1. Dy₂Ga₇Ge₅ in No. 1: r2SCAN enthalpy of formation -0.28 eV atom⁻¹
2. LaNCl in C2/m: r2SCAN+rVV10 enthalpy of formation -2.04 eV atom⁻¹
3. Sc2Cu2Be15 in R-3m: r2SCAN enthalpy of formation -0.19 eV atom⁻¹
4. CsGaS₂-mC16 in No. 15: r2SCAN+rVV10 enthalpy of formation -1.25 eV atom⁻¹
5. C₂CoLiO₆ in No. 148: r2SCAN+U enthalpy of formation -1.61 eV atom⁻¹
6. beta-LiAl in Fd-3m: r2SCAN enthalpy of formation -0.19 eV atom⁻¹ [experimental value: formation enthalpy -48.1 kJ/mol (298 K)]
7. Li8SiAs in R-3m: PBE enthalpy of formation -0.35 eV atom⁻¹
8. Cs₄Sb₂Sr in No. 122: PBE enthalpy of formation -0.50 eV atom⁻¹
9. CuWO4 in P-1: PBE enthalpy of formation -1.59 eV atom⁻¹ [experimental value: formation enthalpy -1105 kJ/mol, or -1.9088 eV/atom (298 K)]
10. BMnTa in No. 63: r2SCAN enthalpy of formation -0.50 eV atom⁻¹
11. Co₂F₆K in No. 8: r2SCAN+U enthalpy of formation -2.43 eV atom⁻¹
12. CaFeH₄ in No. 63: PBEsol enthalpy of formation -0.37 eV atom⁻¹
13. BBe₈Ni in No. 160: r2SCAN enthalpy of formation -0.04 eV atom⁻¹
14. SrCu2S2 in I4/mmm: r2SCAN+rVV10 enthalpy of formation -1.08 eV atom⁻¹
15. Cl₄MgMn in No. 10: r2SCAN+U enthalpy of formation -1.89 eV atom⁻¹
16. BiCs₃Pb₃ in No. 2: r2SCAN enthalpy of formation -0.43 eV atom⁻¹